G0W0 from r2SCAN+U gives rock salt CrN (Fm-3m) (geometry optimized with r2SCAN) a calculated smallest valence-to-conduction band separation at the same k-point of 1.99 eV.
LC-ωPBE predicts that Tl3PS4 (Pnma) (on the r2SCAN+rVV10 structure) has a calculated smallest valence-to-conduction band separation at the same k-point of 7.01 eV. In the lab, it shows a band gap of 2.0 eV (from S K emission and absorption edges, error 0.2 eV, X-ray emission and absorption).
HSE06 hybrid DFT gives KAg2PS4 (I-42m) (geometry optimized with r2SCAN) a calculated smallest valence-to-conduction band separation at the same k-point of 2.81 eV.
r2SCANh gives cubic GaAs (geometry optimized with r2SCAN) a calculated smallest valence-to-conduction band separation at the same k-point of 1.44 eV. When it is measured, the band gap is 1.42 eV (cubic, direct).
HSEsol gives brownmillerite Sr2Co2O5 (Ima2) a calculated smallest valence-to-conduction band separation at the same k-point of 2.60 eV.
PBE0 predicts that γ-CuBr (F-43m) (geometry optimized with r2SCAN) has a calculated smallest valence-to-conduction band separation at the same k-point of 2.88 eV. Experimentally, it has a band gap of 2.94 eV (cubic, 300 K, direct).
B3LYP predicts that Er2CdS4 (Fd-3m) (geometry optimized with r2SCAN) (remark: 4f levels left out) has a calculated smallest valence-to-conduction band separation at the same k-point of 2.46 eV. In the lab, it shows an optical gap of 1.8 eV (spinel, approximate, optical absorption).
r2SCAN+rVV10, corrected for spin-orbit coupling gives double perovskite Ba2MgWO6 a calculated smallest valence-to-conduction band separation at the same k-point of 3.36 eV.
HSE06+D3 gives K2PdSe10 (Pbam) a calculated smallest valence-to-conduction band separation at the same k-point of 1.55 eV.
an optimally tuned hybrid predicts that CaV2O6 (C2/m) (geometry optimized with r2SCAN) has a calculated smallest valence-to-conduction band separation at the same k-point of 5.25 eV.
HSE06 hybrid DFT predicts that AuCl3 (P21/c) has a calculated smallest valence-to-conduction band separation at the same k-point of 2.86 eV.
QSGW with the vertex predicts that alpha-Ge (geometry optimized with r2SCAN) has a calculated smallest valence-to-conduction band separation at the same k-point of 0.94 eV.